At the RPBE//rev-vdW-DF2 level, CH2CH* dissociation to CH2C* + H* over the hexagonal MoSi2(10-11) surface with Si termination shows an activation energy from the adsorbed reactant of 1.11 eV.
At the HISS level, the N_O defect in a-In-Zn-O (In/Zn = 5/1) (at an O site originally bonded to Zn at 2.04 Å, In at 2.27 Å, In at 2.32 Å, In at 2.43 Å, In at 2.53 Å) (remark: a learned potential made the glass; not checked against measurements, and a related check on crystals missed; a single hole may be bound too weakly; one site in one model) shows a transition level ε(0/+1) measured down from the CBM of 0.65 eV, a transition level ε(-1/0) measured down from the CBM of 0.72 eV, a transition level ε(0/+1) measured from the VBM of 2.17 eV and a transition level ε(-1/0) measured from the VBM of 2.10 eV.
At the B2GP-PLYP-D3(BJ)//ωB97X-D3(BJ) level, the gas-phase dissociation HfMeCl2 → HfMeCl + Cl (remark: not checked against measurements) shows a bond cleavage energy at 0 K of 5.30 eV.
According to r2SCAN+rVV10, the etch step *RuOF + *F → RuOF2(g) (the Ru is an adatom, and takes F from the terrace) on Ru(0001) with 1.0 F per nm² on its terrace (1.01 nm² cell) (remark: not checked against measurements) has an energy change of the surface reaction up to the adsorbed products, without desorption of 0.15 eV.
At the ωB97X-D3(BJ) level, gaseous PH2Br (name: bromophosphine) shows a charge on the P atom from Hirshfeld population analysis (HPA) of 0.10 e, a partial charge per H atom (Hirshfeld) of 0.00 e and a charge on the Br atom from Hirshfeld population analysis (HPA) of -0.10 e.
At the HSE06 (relaxed in HSE06) level, an interstitial N2 molecule in amorphous InGaZnO4 (cooled at 3 K/ps) (at a site beside a void where it rests at charge 0 as an N2 molecule, with N bonded to Zn at 2.18 Å, and N bonded to In at 2.42 Å, Fermi level at the conduction band minimum, against N2 gas) (remark: a learned potential made the glass; not checked against measurements; without dispersion; one site in one model) shows an E_form, charge state 0 of 1.56 eV.
At the r2SCAN + T-matrix and Boltzmann transport level, Ga-site C (CGa) in monoclinic gallium oxide (tetrahedral Ga site, +1 charge state, off-center C, free-carrier scattering neglected, defect concentration 1 × 10²⁰ cm⁻³) (remark: this method missed its lab check on dopants that give free carriers; the defect's scattering is probably a little low; the longest shear waves are probably too slow) shows an average inverse relaxation time for phonon-defect scattering at 1 THz of 0.82 ns⁻¹.
At the r2SCAN+rVV10 level, an individual B atom on a suspended, defect-free single-layer h-BN membrane (at the top of the permeation barrier) (remark: bonds of the sheet break open; changing places with one of the sheet's atoms may be far easier) shows a harmonic frequency of the adsorbate's highest mode (frozen substrate) of 1343 cm-1, a 2nd highest guest harmonic frequency in the rigid-sheet approximation of 491 cm-1 and a 3rd highest harmonic vibrational frequency of the guest (sheet fixed) of 264 cm-1.
According to r2SCAN ΔSCF on r2SCAN+rVV10 geometries, a Cl atom (in Cl2HSi; bonded to Si; one of 2 alike) of the adsorbed product of the step Si-H* + SiHCl3 → Si-SiHCl2* + HCl on H/Si(100)-(2×1) (1 ML, one H per dimer atom) (at a coverage of 0.85/nm²) (remark: not checked against measurements; the product may have lower forms) has a Cl 2p3/2 binding energy minus that of Cl bonded to Si in gaseous SiHCl3 of -2.15 eV, a Cl 2p3/2 BE shift, initial-state part (reference: Cl bonded to Si in gas-phase SiHCl3) of -0.43 eV and a final-state contribution to the Cl 2p3/2 core-level shift relative to Cl bonded to Si in gas-phase SiHCl3 of -1.72 eV.
According to DFT (r2SCAN), an O monovacancy (VO) in baddeleyite (zirconia) (O site with 4 Zr ligands, mean bond length 2.21 Å, net spin moment 1 μB when the charge is +1 and 0 μB when it is 0, metastable geometry at charge +1) (remark: the host also self-traps holes; such values missed their lab check) has a photoluminescence linewidth at 0 K for recombination of a valence-band hole with the defect in charge state 0 of 0.49 eV.
According to DFT (r2SCAN), a C–vacancy defect pair (CS–VS) in molybdenite (molybdenum disulfide) [P63/mmc] (2H structure, lattice parameters fixed at measured values, net charge 0) (remark: such values missed their lab check, which had only other elements) has an initial-state chemical shift of the Mo 3d binding energy with respect to the defect-free host, averaged over 3 atoms located 1.9 Å from the center of the defect of -0.13 eV, an initial-state chemical shift of the S 2p binding energy with respect to the defect-free host, averaged over 6 atoms located 3.3 Å from the center of the defect of 0.00 eV and an initial-state chemical shift of the S 2p binding energy with respect to the defect-free host, averaged over 6 atoms located 3.7 Å from the center of the defect of 0.05 eV.
According to PBE0-D3(BJ)//ωB97X-D3(BJ), the gas-phase EI fragmentation pathway TaCl5(C2H4) + e⁻ → TaCl4(C2H4) + Cl⁺ + 2e⁻ (remark: not checked against measurements) has a thermodynamic energy threshold E_thr at 0 K of 16.36 eV.
At the RPBE level, Al-site S (SAl) in L12 scandium trialuminide [Pm-3m] (remark: not checked against measurements) shows an algebraically smallest eigenvalue of Pij, the elastic dipole tensor (positive if the crystal expands) of -1.2 eV, a P2, elastic dipole tensor eigenvalue with P1 ≤ P2 ≤ P3 (positive for expansion) of -1.2 eV and a largest principal value of the elastic dipole tensor (positive for lattice expansion) of 7.0 eV.
At the HSE06 (relaxed in HSE06) level, the Cl_O defect in a-In-Ga-O (In/Ga = 1/2) (n-type limit (EF at the CBM), references ½Cl2 and ½O2) (remark: a learned potential made the glass; not checked against measurements; some of its traps are shallow in r2SCAN, and may ionise in a larger cell) shows a site-to-site variation (standard deviation) of ΔHf for the defect with charge -1 of 0.62 eV.
At the LDA on r2SCAN+rVV10 geometries level, V_O at the 180° (010) domain wall in orthorhombic Pca2_1 HfO2 (3-coordinate O site, defect at (0.25, 0.75, 0.25) of the nonpolar prototype cell, charge state 0, one per 53 Å² of a wall that preserves the tetragonal pattern and polar-layer registry) (remark: not checked against measurements) shows a defect-to-DW binding energy (positive means attraction) of 0.056 eV and a magnitude of ΔE between the domains on either side of the wall of 0.001 eV.
At the DFT (r2SCAN) level, an In atom (with a share of the trapped electrons; neighbours O at 2.13, 2.15, 2.18 and 2.59 Å; nearest metal In at 2.91 Å; 4.44 Å from the defect) at interstitial H (charge -1; as a hydroxyl; nearest metals Ga at 2.4 Å, In at 2.4 Å, Zn at 2.6 Å, In at 2.8 Å and In at 3.1 Å) in a-In–Ga–Zn–O with cation ratio In:Ga:Zn = 10:1:1 (remark: not checked against measurements; a learned potential made the glass; metals trap two of the electrons, and in HSE06 such forms are almost never as stable as charge +1; includes a lasting rearrangement of the glass; without the cell's charged background, about 0.2 eV higher per unit of positive charge; with the core hole its sign may differ) shows a ΔEB(In 1s, initial state) with respect to the pristine-film In average of 0.45 eV and an initial-state In 1s core-level binding energy shift relative to the same atom in the defect-free structure of 0.29 eV.